Calculated properties

DFT-r2SCAN gives Au2Zn3Zr (P6/mmm) an ε_2^inter(3 eV) of 16 and an ε_2^inter(5 eV) of 8.3.
DFT-r2SCAN gives Ca4Cu3Si (Pmm2) an ε_2^inter(3 eV) of 7.0 and an ε_2^inter(5 eV) of 4.0.
DFT-r2SCAN predicts that Au2Ca8N3 (C2/m) has an ε_2^inter(0.5 eV) of 30, an ε_2^inter(0.75 eV) of 28, an ε_2^inter(1 eV) of 14, an ε_2^inter(1.25 eV) of 5.9, an ε_2^inter(1.5 eV) of 3.2 and an ε_2^inter(2 eV) of 2.8.
DFT-r2SCAN predicts that CuRhZr4 (Cmmm) has an ε_2^inter(3 eV) of 13 and an ε_2^inter(5 eV) of 11.
DFT-r2SCAN predicts that Ag15Ba2Sn2 (R-3m) has an ε_2^inter(3 eV) of 4.3 and an ε_2^inter(5 eV) of 4.6.
DFT-r2SCAN predicts that BaSrNb2O6 (P4/mmm) has an ε_2^inter(0.5 eV) of 1.3, an ε_2^inter(0.75 eV) of 0.39, an ε_2^inter(1 eV) of 0.16, an ε_2^inter(1.25 eV) of 0.07, an ε_2^inter(1.5 eV) of 0.03 and an ε_2^inter(2 eV) of 0.01.
DFT-r2SCAN predicts that Al2Ge3Sr3 (Cmcm) has an ε_2^inter(0.5 eV) of 18, an ε_2^inter(0.75 eV) of 14, an ε_2^inter(1 eV) of 14, an ε_2^inter(1.25 eV) of 15, an ε_2^inter(1.5 eV) of 16 and an ε_2^inter(2 eV) of 15.
DFT-r2SCAN gives Ca3Au4Ga4 (Immm) an ε_2^inter(0.5 eV) of 87, an ε_2^inter(0.75 eV) of 50, an ε_2^inter(1 eV) of 37, an ε_2^inter(1.25 eV) of 28, an ε_2^inter(1.5 eV) of 20 and an ε_2^inter(2 eV) of 13.
DFT-r2SCAN predicts that Mo3Ta2Ti2 (C2/m) has an ε_2^inter(0.5 eV) of 116, an ε_2^inter(0.75 eV) of 68, an ε_2^inter(1 eV) of 49, an ε_2^inter(1.25 eV) of 41, an ε_2^inter(1.5 eV) of 31 and an ε_2^inter(2 eV) of 23.
DFT-r2SCAN gives La2Ni4SnAs3 (P-4m2) an ε_2^inter(0.5 eV) of 53, an ε_2^inter(0.75 eV) of 32, an ε_2^inter(1 eV) of 19, an ε_2^inter(1.25 eV) of 19, an ε_2^inter(1.5 eV) of 16 and an ε_2^inter(2 eV) of 14.
DFT-r2SCAN predicts that GeNi2P (Pbcm) has an ε_2^inter(0.5 eV) of 72, an ε_2^inter(0.75 eV) of 33, an ε_2^inter(1 eV) of 24, an ε_2^inter(1.25 eV) of 21, an ε_2^inter(1.5 eV) of 19 and an ε_2^inter(2 eV) of 16.
DFT-r2SCAN gives In2Pd5Ti (I4/mmm) an ε_2^inter(0.5 eV) of 26, an ε_2^inter(0.75 eV) of 40, an ε_2^inter(1 eV) of 40, an ε_2^inter(1.25 eV) of 31, an ε_2^inter(1.5 eV) of 31 and an ε_2^inter(2 eV) of 47.
DFT-r2SCAN predicts that As2BiP3Y6 (C2/m) has an ε_2^inter(3 eV) of 9.2 and an ε_2^inter(5 eV) of 8.8.
DFT-r2SCAN gives Ca3AgIn12 (P4/mmm) an ε_2^inter(0.5 eV) of 102, an ε_2^inter(0.75 eV) of 95, an ε_2^inter(1 eV) of 70, an ε_2^inter(1.25 eV) of 48, an ε_2^inter(1.5 eV) of 32 and an ε_2^inter(2 eV) of 16.
DFT-r2SCAN predicts that Ir7Mn (Fm-3m) has an ε_2^inter(3 eV) of 20 and an ε_2^inter(5 eV) of 7.5.
r²SCAN+rVV10 predicts that SrCuBi (P63/mmc) has an ε_2^inter(0.5 eV) of 3.2, an ε_2^inter(0.75 eV) of 3.7, an ε_2^inter(1 eV) of 4.8, an ε_2^inter(1.25 eV) of 6.5, an ε_2^inter(1.5 eV) of 5.8 and an ε_2^inter(2 eV) of 29.
r²SCAN+rVV10 gives Sr3Y4S8 (C2/m) an ε_2^inter(0.5 eV) of 0.95, an ε_2^inter(0.75 eV) of 1.4, an ε_2^inter(1 eV) of 0.83, an ε_2^inter(1.25 eV) of 0.55, an ε_2^inter(1.5 eV) of 0.65 and an ε_2^inter(2 eV) of 0.52.
DFT-r2SCAN gives Cu3Pt2Sc4 (P-3m1) an ε_2^inter(0.5 eV) of 80, an ε_2^inter(0.75 eV) of 62, an ε_2^inter(1 eV) of 48, an ε_2^inter(1.25 eV) of 30, an ε_2^inter(1.5 eV) of 19 and an ε_2^inter(2 eV) of 12.
DFT-r2SCAN gives Ca2Sr (P-3m1) an ε_2^inter(3 eV) of 1.9 and an ε_2^inter(5 eV) of 2.3.
DFT-r2SCAN gives CoHfLa2 (Pnma) an ε_2^inter(3 eV) of 13 and an ε_2^inter(5 eV) of 5.9.
DFT-r2SCAN gives As2P3TeY6 (C2/m) an ε_2^inter(0.5 eV) of 1.7, an ε_2^inter(0.75 eV) of 0.46, an ε_2^inter(1 eV) of 0.27, an ε_2^inter(1.25 eV) of 0.37, an ε_2^inter(1.5 eV) of 2.3 and an ε_2^inter(2 eV) of 7.7.
DFT-r2SCAN gives MgPt2Au (I4/mmm) an ε_2^inter(3 eV) of 12 and an ε_2^inter(5 eV) of 6.5.
DFT-r2SCAN predicts that C2PtTi4 (Cmcm) has an ε_2^inter(0.5 eV) of 52, an ε_2^inter(0.75 eV) of 50, an ε_2^inter(1 eV) of 41, an ε_2^inter(1.25 eV) of 30, an ε_2^inter(1.5 eV) of 21 and an ε_2^inter(2 eV) of 15.
DFT-r2SCAN predicts that Ge3PdY3 (C2/m) has an ε_2^inter(3 eV) of 13 and an ε_2^inter(5 eV) of 9.3.
DFT-r2SCAN predicts that Al7Cu5Mg (Imm2) has an ε_2^inter(3 eV) of 15 and an ε_2^inter(5 eV) of 5.3.
r²SCAN+rVV10 gives YIn2SnSe4 (P2/m) an ε_2^inter(3 eV) of 13 and an ε_2^inter(5 eV) of 10.
DFT-r2SCAN gives In5Sn (C2/m) an ε_2^inter(3 eV) of 6.2 and an ε_2^inter(5 eV) of 1.2.
DFT-r2SCAN predicts that Ag4La3Mg (P4/mmm) has an ε_2^inter(3 eV) of 6.8 and an ε_2^inter(5 eV) of 4.5.
DFT-r2SCAN gives CaNb2O8Ta (Cmmm) an ε_2^inter(0.5 eV) of 1.7, an ε_2^inter(0.75 eV) of 8.7, an ε_2^inter(1 eV) of 5.6, an ε_2^inter(1.25 eV) of 1.9, an ε_2^inter(1.5 eV) of 0.93 and an ε_2^inter(2 eV) of 0.13.
DFT-r2SCAN predicts that Mg7Ag2In (P3m1) has an ε_2^inter(0.5 eV) of 98, an ε_2^inter(0.75 eV) of 45, an ε_2^inter(1 eV) of 21, an ε_2^inter(1.25 eV) of 13, an ε_2^inter(1.5 eV) of 12 and an ε_2^inter(2 eV) of 29.
DFT-r2SCAN predicts that Ti4Zn3 (P6/mmm) has an ε_2^inter(0.5 eV) of 67, an ε_2^inter(0.75 eV) of 50, an ε_2^inter(1 eV) of 30, an ε_2^inter(1.25 eV) of 18, an ε_2^inter(1.5 eV) of 20 and an ε_2^inter(2 eV) of 21.
DFT-r2SCAN predicts that AlZnZr2 (Cmmm) has an ε_2^inter(3 eV) of 16 and an ε_2^inter(5 eV) of 9.2.